{"formula": "Mn6FeCo5", "sg": "Immm", "case": "(001) surface, 5.9 Å film", "xc": "r²SCAN", "remark": "doubtful", "specific surface energy [J/m²]": 2.5}
{"formula": "MgY2Cu2", "sg": "P4/mbm", "case": "(100) surface, 7.6 Å film", "xc": "PBEsol", "specific surface energy [J/m²]": 1.3}
{"formula": "TlCu₃Se₂", "sg": "C2/m, no. 12", "case": "(110) face, 11.1 Å film", "xc": "HISS+SOC", "remark": "doubtful: it includes the strain energy of another functional's geometry", "specific surface energy [J/m²]": 0.3}
{"formula": "Ba2MgP2", "sg": "Cmc21", "case": "(100) surface, 8.9 Å film", "xc": "WC", "remark": "doubtful: it includes the strain energy of another functional's geometry", "specific surface energy [J/m²]": 0.9}
{"formula": "Na₂ZnPH", "sg": "P2₁/m, no. 11", "case": "(100) face, 17.9 Å film", "xc": "LDA", "remark": "doubtful: it includes the strain energy of another functional's geometry", "specific surface energy [J/m²]": 0.4}
{"formula": "Sc₂Co₂Zn", "sg": "Immm, no. 71", "case": "(100) face, 7.9 Å film", "xc": "r²SCAN+rVV10", "specific surface energy [J/m²]": 2.0}
{"formula": "L12 Cu₃Zn", "case": "(111) face, 4.2 Å film", "xc": "PBEsol", "specific surface energy [J/m²]": 1.4}
{"formula": "YTi₆Sn₄", "sg": "R-3m, no. 166", "case": "(10-11) face, 4.8 Å film", "xc": "PET-OMat-S (machine-learned potential)", "specific surface energy [J/m²]": 1.4}
{"formula": "PtPdSi₄", "sg": "R-3m, no. 166", "case": "(11-20) face, 4.1 Å film", "xc": "SevenNet-0 (machine-learned potential)", "specific surface energy [J/m²]": 0.7}
{"formula": "Fe3S", "sg": "I-4", "case": "(100) surface, 8.9 Å film", "xc": "PBEsol", "specific surface energy [J/m²]": 1.6}
{"formula": "Ni3Si4", "sg": "C2/m", "case": "(001) surface, 17.9 Å film", "xc": "MS-PBEl", "remark": "doubtful: it includes the strain energy of another functional's geometry", "specific surface energy [J/m²]": 1.7}
{"formula": "Sr₂MgNiIn₆", "sg": "P-3m1, no. 164", "case": "(10-10) face, 6.0 Å film", "xc": "SevenNet-0 (machine-learned potential)", "specific surface energy [J/m²]": 0.4}
{"formula": "AgSn₂Sb", "sg": "R-3m, no. 166", "case": "(11-20) face, 4.2 Å film", "xc": "SCAN+rVV10", "remark": "doubtful: it includes the strain energy of another functional's geometry", "specific surface energy [J/m²]": 0.6}
{"formula": "scandium niobate (ScNbO₄)", "sg": "C2/c, no. 15", "case": "(010) face, 15.7 Å film", "xc": "HSE06", "remark": "doubtful: the cells may differ in a second way, such as a distortion that only some of them made, so their differences needn't come from the stated change", "specific surface energy [J/m²]": 1.1}
{"formula": "Al₂B₂N₃As", "sg": "Cm, no. 8", "case": "(010) face, 6.6 Å film", "xc": "PBEsol", "specific surface energy [J/m²]": 1.1}
{"formula": "VMo₄", "sg": "C2/m, no. 12", "case": "(010) face, 8.7 Å film", "xc": "MACE-MPA-0 (machine-learned potential)", "specific surface energy [J/m²]": 2.9}